Calculated properties

Compound & System & Theory & Remark & Result \\
\hline
methylated a-SiO$_2$ representing SiOCH, with surface densities of 2.8 nm⁻² for Si-CH$_3$ and 1.4 nm⁻² for OH & inhibitor layer of butanoic acid (bound by nPrCOOH + OH* → C4H7O2* + H2O), 1.45 nm² cell & rev-vdW-DF2//r2SCAN+rVV10 & r2SCAN+rVV10 missed its lab check on layers' densities and losses; another form might fill its gaps; one patch of a glass that a learned potential made; the slab may have a lower form & saturation coverage (until sites run out or further molecules gain over 0.6 eV less than the first) 0.7 molecules per nm² \\
tetragonal Pt$_2$Si & r2SCAN structure & LAK & - & mean Fermi velocity 12.3 ×10⁵ m/s \\
amorphous phase of InGaZnO$_4$ (3 K/ps quench) & In atom (bonded to 6 O; 3.87 Å from the defect) at an O vacancy holding two H (charge +2; as one H on metal and a hydroxyl; the missing O was bonded to 1 In, 1 Ga and 1 Zn; nearest metals In at 2.0 Å, Ga at 2.0 Å, Zn at 2.5 Å, Zn at 2.9 Å and Ga at 2.9 Å) & r2SCAN & such values missed their lab check, which had only other elements; a learned potential made the glass & quadrupole coupling C_Q of ¹¹⁵In 164 MHz; field-gradient asymmetry η 0.56 \\
H-terminated Si(100)-(2×1) (one H per dimer atom) & band of the scissor of CH2 bonded to two C (mixed with the antisymmetric deformation of CH3 bonded to O; one mode per cell) at the reacting site after the step Si-H* + Si(nPr)(OMe)3 → Si-Si(nPr)(OMe)2* + MeOH, 1.2 nm² cell & r2SCAN+rVV10 & not checked against measurements; this method's intensities are noisy on Si and Ge, and weak ones by twofold or more; the product may have lower forms & infrared intensity (per cell, field normal to the surface) 0.5 km/mol \\